Simulation summary

DFT-PBEsol predicts that a 2D sheet of GeSSe (remark: doubtful) has a work function of 5.90 eV.
DFT-PBEsol predicts that the (112̄0) surface plane of hexagonal La₂Au₂SnAs (P6̄m2, No. 187) (slab thickness = 4.7 Å) has a work function of 3.85 eV.
PBE+D3(BJ) predicts that a sheet of HfSnSe4 (P2/m) (2 layers) has a work function of 5.83 eV.
DFT-PBE predicts that the (010) surface of NiSi (Pmmn) (9.8 Å film) has a work function of 5.01 eV. In the lab, NiSi (Pnma) shows a work function of 4.84 eV.
DFT-PBEsol predicts that the (010) surface plane of orthorhombic disilicon carbide (C222₁, No. 20) (slab thickness = 7.3 Å) (remark: doubtful: the cells may differ in a second way, such as a distortion that only some of them made, so their differences needn't come from the stated change) has a work function of 4.49 eV.
DFT (LDA) predicts that the (001) surface plane of cubic manganese sulfide (Fm3̄m, No. 225) (slab thickness = 9.9 Å) (remark: not the ground state) has a work function of 4.32 eV.
DFT-r2SCAN predicts that the (100) surface of TiNbCu2 (P2/m) (9.6 Å film) has a work function of 3.77 eV.
optB88-vdW gives the (100) surface of HfZrSi2 (P21/m) (15.9 Å film) a work function of 3.83 eV.